First-principles data

| compound | symmetry | theory | result |
|---|---|---|---|
| ScZr2Ni9 | R-3m | r2SCAN | Sc 3d projected DOS at the Fermi level (states/eV per Sc atom) 0.43; Zr 4d projected DOS at the Fermi level (states/eV per Zr atom) 0.52; Ni 3d projected DOS at the Fermi level (states/eV per Ni atom) 0.85 |
| SnV₆Ge | Pm-3 | r2SCAN | ρ 7.26 g/cc |
| VMoF6 | Fm-3m | r2SCAN+U | valence band effective density of states Nv at room temperature 1.2e+21 cm^-3; energy offset ΔE to the next same-spin valence band 0.00 eV; energy spacing ΔE between the α- and β-spin valence-band tops 0.29 eV |
| RuNbTa₄ | P4/mmm | r2SCAN | shortest Ta–Ru bond length 2.77 Å; shortest Ta–Nb bond length 2.83 Å |